DFT results

crystal & space group & system & theory & isotropic HFCC for ¹³C [MHz] & ¹³C anisotropic hyperfine parameter b (A∥ = a + 2b) [MHz] & integrated spin magnetization in the atom's Voronoi volume [electrons] \\
\hline
4H-SiC & P63mc & S on C's site next to a vacancy of C, 4H polytype, charge +1, spin 1/2, on the hexagonal site of C and the quasi-cubic site of C, about Cs symmetry, nucleus: C with 4 Si at 1.85 to 1.89 Å, 1.89 Å from the atom with the most spin, mean of 2 alike & DD-PBE0 on HSE06 geometries & 6.02 & 1.98 & 0.018 \\
C & Fd-3m & point defect Pt(C), charge -1, spin 3/2, about Td symmetry, nucleus: C with 4 C at 1.52 to 1.55 Å, 3.94 Å from the atom with the most spin, mean of 12 alike & PBEsol on HSE06 geometries & 14.3 & 1.16 & 0.030 \\